{"formula": "Rb₂Cu₂CrS₄", "sg": "P4₂/mcm", "xc": "DFT-r2SCAN", "in-plane (ab) electron effective mass [m_e]": 1.6, "electron effective mass m_e* along the c direction [m_e]": 0.45}
{"formula": "YB₂C₂", "sg": "P4/mbm", "xc": "DFT-r2SCAN", "CIELAB lightness L*": 57, "a*": 16, "b* (CIELAB color)": 8, "colour coordinate C* (CIELAB)": 18}
{"formula": "K₂UNp₂S₆", "sg": "C2/m", "xc": "r²SCAN+rVV10", "net spin moment [μB per atom]": 0.2}
{"formula": "AuIn₅Se₈", "sg": "P-42m", "xc": "r²SCAN+rVV10", "average volume of gold atoms by Bader partitioning [Å3]": 27.2, "average volume of indium atoms by Bader partitioning [Å3]": 21.0, "average volume of selenium atoms by Bader partitioning [Å3]": 32.4}
{"formula": "FeAs₂O₄", "sg": "P4₂/mbc", "xc": "r²SCAN+U shifted to the HSE06 gap", "n_⊥c (λ = 589 nm)": 2.01, "refractive index at 589 nm for light polarized along c": 2.11}
{"formula": "C₁₀H₁₆MoN₆", "sg": "P-1", "xc": "r²SCAN+rVV10", "principal component of the electric field gradient at the molybdenum site [×10²¹ V/m²]": 34.3, "(V_xx − V_yy)/V_zz at the Mo site": 0.14, "magnitude of C_Q(Mo) [MHz]": 18.3, "max. NQR freq. (Mo) [MHz]": 5.45}
{"formula": "PrCr₂Al₂₀", "sg": "Fd-3m", "xc": "DFT-r2SCAN", "avg. Bader charge (Pr) [e]": 1.13, "avg. Bader charge (Cr) [e]": -1.46, "avg. Bader charge (Al) [e]": 0.09}
{"formula": "Ba₂CuZn₆Ga", "sg": "R-3m", "xc": "DFT-r2SCAN", "Drude plasma energy ħΩ_p [eV]": 3.19, "√⟨v_F²⟩ [×10⁵ m/s]": 4.40, "interconnect figure of merit ρλ [×10⁻¹⁶ Ω m²]": 22.2, "smallest intraband plasma frequency [eV]": 2.94, "maximum Drude plasma frequency [eV]": 3.30, "figure of merit ρλ along the optimal transport axis [×10⁻¹⁶ Ω m²]": 21.9}